Computed values

r2SCAN meta-GGA gives Rb4KI5 [Immm, #71] a calculated widest gap near the Fermi level of 4.459 eV and a calculated gap between filled and empty levels of 4.459 eV.

HSEsol gives an yttrium atom occupying a silver lattice site in L1₂-ordered Pt3Ag (substitution level 1/8) a density of states within about 0.4 eV of the Fermi level of 0.651 states/eV per atom.

HLE17 predicts that the (001) facet of Pb3S2I2 [C2/m, #12] (slab thickness = 16.2 Å) has an electron affinity of 4.53 eV.

r2SCAN+SOC predicts that an antimony atom occupying an arsenic lattice site in Cu3AsSe4 [P-43m, #215] (substitution level 1/8) has a density of states within about 0.4 eV of the Fermi level of 0.410 states/eV per atom.

DFT (PBEsol) predicts that the (010) facet of HfZrGe2 [Pmc21, #26] (slab thickness = 16.0 Å) has a density of states within about 0.2 eV of the Fermi level of 0.637 states/eV per atom.

DFT (PBEsol) gives a neutral phosphorus vacancy (site 3 of 8) in In2Ga5AlP8 [P3m1, #156] (48-atom simulation cell) (remark: doubtful: the moment doesn't fit the electron count, so bands are partly filled on this k-mesh) a net spin moment of the cell of 0.875 μB and a largest spin moment on one atom of 0.099 μB.

DFT (PBEsol) gives SmNbO4 (samarium orthoniobate) [C2/c, #15] a shortest distance between two atoms of 1.855 Å.

HSE06 hybrid DFT predicts that Cs3RbK2Bi2 [P3m1, #156] (remark: doubtful: the average over energy may be far from the value at the Fermi level itself, and can even change the other way) has a density of states within about 0.4 eV of the Fermi level of 0.291 states/eV per atom.

r2SCAN+rVV10 predicts that an indium atom occupying a tin lattice site in Mg2SnGeN4 [Pmn21, #31] (substitution level 1/4) has a substitution energy of 1.75 eV.

r2SCAN meta-GGA gives a tin atom occupying a palladium lattice site (site 1 of 4) in keithconnite (Pd20Te7) (substitution level 1/20) a density of states within about 0.4 eV of the Fermi level of 0.468 states/eV per atom.

vdW-DF-C09 gives a (100) surface slab of Ir2CoZn (thickness t ≈ 9 Å) a work function of 4.96 eV.

r2SCAN+rVV10 predicts that a two-dimensional (2D) nanosheet of GeO (germanous oxide) [Pca21, #29] (1-layer slab) has a calculated band gap of 3.66 eV.